Calculated properties

formula	space group	method	result
Ti<sub>3</sub>V	Fm-3m, no. 225	r2SCAN	local magnetic moment on V 2.25 μ_B
FeF3·9H2O	R3	r2SCAN+U+rVV10	local magnetic moment on Fe 4.11 μ_B
Li8GdO6	R-3	r2SCAN	local magnetic moment on Gd 6.70 μ_B; local magnetic moment on O -0.14 μ_B
Rb<sub>2</sub>Cu<sub>3</sub>RhF<sub>12</sub>	R-3m, no. 166	r2SCAN+U	local magnetic moment on Rh -0.58 μ_B
VMn<sub>2</sub>Co	Fm-3m, no. 225	r2SCAN	local magnetic moment on V -2.04 μ_B; local magnetic moment on Mn 3.00 μ_B; local magnetic moment on Co 1.56 μ_B
SrNi(SO<sub>4</sub>)<sub>2</sub>	R-3, no. 148	r2SCAN+U	local magnetic moment on Ni 1.75 μ_B
CoMnV<sub>4</sub>O<sub>12</sub>	P1, no. 1	r2SCAN+U	local magnetic moment on Co 2.60 μ_B; local magnetic moment on Mn 4.10 μ_B
Co5NiPt4	Pmmm	r2SCAN	local magnetic moment on Ni 0.86 μ_B